{"compound": "Chevrel-phase LiMo₆Se₈", "space_group": "#148", "system": "+3% uniaxial deformation along [11̄00], cell otherwise fixed", "method": "PBEsol", "avg. NN distance r_NN [Å]": 2.528, "shortest Li–neighbor distance in the first coordination shell [Å]": 2.521, "largest Li–ligand distance in the first coordination shell [Å]": 2.521}
{"compound": "spinel ZnCr₂Se₄", "method": "PET-OMat-S (machine-learned potential)", "cell volume per atom [A^3/atom]": 21}
{"compound": "Sc-Zn-Pb compound Sc₂ZnPb", "space_group": "#123", "method": "SevenNet-l3i5 (machine-learned potential)", "wavenumber of the lowest-lying optical phonon at the Brillouin zone centre (negative if imaginary) [cm-1]": 74.00}
{"compound": "ZrGeSb", "space_group": "#129", "method": "PBE", "electronic density of states near the Fermi level (within about 0.2 eV) [states/eV per atom]": 0.364}
{"compound": "cadmium copper oxide CdCuO₂", "space_group": "#11", "method": "PBE+D3(BJ)", "formation enthalpy [eV/atom]": -0.7}
{"compound": "Pd-Co-Ni compound PdCoNi₆", "space_group": "#166", "method": "PBEsol", "electronic density of states near the Fermi level (within about 0.2 eV) [states/eV per atom]": 1.552, "spin polarization around the Fermi energy [%]": -68.59, "largest local spin magnetic moment μ_spin [Bohr magnetons]": 1.915}
{"compound": "ordered Sn₀.₂₅Si₀.₅Ge₀.₂₅O₂", "space_group": "#5", "method": "PBEsol", "wavenumber of the lowest-lying optical phonon at the Brillouin zone centre (negative if imaginary) [cm-1]": 65.09}
{"compound": "AlGe₂TaO₆", "space_group": "#225", "method": "HSE06@PBE", "calculated smallest direct gap [eV]": 3.186}